Calculated properties

[PET-OMat-S (machine-learned potential)] AuInNiPd (P3m1): volume = 16.7 Å³/atom
[PBE] BiNaSe₂ (P3m1): volume = 34.4 Å³/atom